DFT results

compound & space group & system & theory & remark & result & measured \\
\hline
chalcopyrite CuInS2 & I-42d & As substituting for Cu, 1 in 8 & r²SCAN & - & theoretical widest gap near the Fermi level 0.536 eV; theoretical gap between filled and empty levels 0.536 eV & undoped CuInS2 (I-42d): band gap = 1.57 eV \\
FeAl & Imma & (001) surface, 16.3 Å film & PET-OMat-S (machine-learned potential) & - & surface energy 1.57 J/m² & - \\
β-cristobalite SiO$_{2}$ & I$\bar{4}$2d & - & GGA-PBEsol & - & energy of formation -2.89 eV per atom & SiO2 (phase not stated): formation enthalpy = -910.9 kJ/mol (298 K) \\
SrTaNO$_{2}$ & I4cm & Y at the Sr position (Y$_{\mathrm{Sr}}$), 1-in-8 replacement & GGA-PBEsol & - & substitution energy -0.21 eV & - \\
LaYSeS(11$\bar{2}$0) slab & R3m & film 8.0 angstroms in thickness & LDA & - & density of states within about 0.2 eV of the Fermi level 0.657 states/eV per atom & - \\
Ta$_{3}$W$_{4}$Mo & P4/mmm & Bi at the Ta position (Bi$_{\mathrm{Ta}}$) (site 2 of 2), 1-in-12 replacement & r2SCAN+SOC & doubtful: it includes the strain energy of another functional's geometry & substitution energy 3.76 eV & - \\
MoRh$_{4}$Pt$_{4}$(1 0 0) slab & I4/mmm & film 12.2 angstroms in thickness & r²SCAN & - & mean distance to the nearest neighbour 2.660 Å; distance between the film's outermost nuclei 10.78 Å; shortest distance between two atoms 2.563 Å & - \\
MgAl$_{2}$GeN$_{4}$ & Amm2 & - & mTASK & - & onset of strong absorption (10 per μm) 5.200 eV; reflectance at 589 nm 11.76 %; refractive index at 589 nm 2.044; extinction coefficient at 589 nm 0.009; refractive index at 193 nm 2.393; extinction coefficient at 193 nm 0.307 & - \\
Ti$_{4}$VPd$_{3}$(1 1 0) slab & P4/mmm & film 4.1 angstroms in thickness & GGA-PBEsol & - & surface energy 2.03 J/m² & - \\
Fe$_{2}$Ge$_{8}$As$_{3}$P$_{5}$ & P1 & - & PET-OMat-S (machine-learned potential) & - & bulk modulus 83 GPa & - \\
La$_{2}$AgIn$_{3}$(11$\bar{2}$0) slab & P3m1 & film 9.8 angstroms in thickness & LDA & - & density of states within about 0.2 eV of the Fermi level 0.825 states/eV per atom & - \\
NbWMoCo$_{5}$ & Amm2 & neutral missing Nb atom (v$_{\mathrm{Nb}}$), 32 atoms per supercell, pure elements as reference & HSE06 & doubtful: it includes the strain energy of another functional's geometry & defect formation energy 1.00 eV & - \\